formula & space group & theory & remark & formation energy per atom [eV per atom] \\
\hline
Mg$_6$In$_2$O & P4/mmm & PBEsol & - & -0.58 \\
Ti$_3$TaIn$_2$ & P$\bar{3}$m1 & r2SCAN+SOC & - & -0.20 \\
HfAu & P4/nmm & LDA & doubtful: it includes the strain energy of another functional's geometry & -0.60 \\
eta-Ti$_3$N$_2$ & - & RPA@r2SCAN & - & -1.51 \\